First-principles data

initially clean monoclinic ZrO$_{2}$($\bar{1}$11) with 10.5 HF per nm² adsorbed, surface unit cell of 1.33 nm²
functional: r2SCAN+rVV10
remark: a rebuilt layer, which a real surface needn't reach
mean net atomic charge (Bader) before modification, surface Zr that gains 1 added F neighbors: 2.65 e
post-modification mean Bader charge of surface Zr bound to 1 added F: 2.71 e
initial mean bond distance to back-bonded O neighbors, intact bonds, for surface Zr that takes up 1 added F: 2.187 angstrom
d$_{bb}$(Zr–O), mean over intact back bonds, after modification, surface Zr bonded to 1 added F: 2.170 angstrom

GaAs, hydrogen-boron pair ($\mathrm{H_{i}}$–$\mathrm{B_{Ga}}$), charge +1, atom: Ga with 1 H at 1.92 Å and 3 As at 2.39 to 2.40 Å, 1.9 Å from the defect
functional: r²SCAN
net Bader charge on Ga in the ground state: 0.65 e
Ga Bader charge variation ΔQ with respect to the perfect lattice: -0.02 e